Computed values

the reaction SiI2N(CH3)2* → SiIN(CH3)2* + I* on Si-terminated HfSi(210) (axes b < c < a) was studied in harmonic transition-state theory on rev-vdW-DF2 (remark: this method missed its lab check on barriers; no saddle, as the path falls straight to the products), where its log10 k_fwd (s⁻¹) at 200 °C equals 11.5, its log10 k_fwd (s⁻¹) at 300 °C equals 11.7, its log10 k_fwd (s⁻¹) at 400 °C equals 11.8 and its log10 of the backward rate constant in site⁻¹ s⁻¹ at 300 °C and unit coverages equals 9.1. Within DD-RSH-CAM, Ti_{Al} in ordered In0.5Al0.5P (#115) (remark: less sure for a partly filled d or f shell; this method missed its lab check) is found to have a (0/1+) CTL above the VBM of 0.53 eV, a (0/1+) CTL below the CBM of 1.85 eV, a (1-/0) CTL above the VBM of 1.69 eV and a (1-/0) CTL below the CBM of 0.69 eV. Within r²SCAN, Sc on Hf's site next to interstitial H in HfO2 (Pca21) (charge -2, C1 symmetry, local vibrational mode: the 2nd highest of 3) is found to have a H→D isotope shift of the defect's harmonic vibrational frequency of -383.7 cm⁻¹ and a H/D wavenumber ratio in the harmonic approximation on deuteration of the defect of 1.389. Within RPBE//rev-vdW-DF2, the reaction SiF3CH3* → CH3* + SiF3* on Mo/Si-terminated tetragonal MoSi2(110) (remark: DFT didn't follow the whole path) is found to have a TS energy vs. gas-phase reactant of 1.42 eV.